Compound; Case; Method; Remark; Lattice thermal conductivity κ_L at 300 K for a boundary mean free path of 20 nm [W/(m K)]; Lattice thermal conductivity κ_L at 300 K for a boundary mean free path of 100 nm [W/(m K)]; Lattice thermal conductivity κ_L at 300 K for a boundary mean free path of 1000 nm [W/(m K)]
4H-SiC; chlorine-on-carbon substitution (Cl_C), 4H structure, orientationally averaged, h site of the C sublattice, charge-neutral, 1 unpaired spin, 1×10²⁰ defects per cm³; HSE06 (partly with r2SCAN force constants) + T-matrix and Boltzmann transport; "the same calculation in r2SCAN missed its lab check; leaves out scattering by the defect's spin or reorientation; from a small supercell, whose images affect the defect strongly"; 24.0; 49.8; 99.7